First-principles data

Al3PAs2 (No. 71) by r2SCAN+D4 => calculated band gap 0.00 eV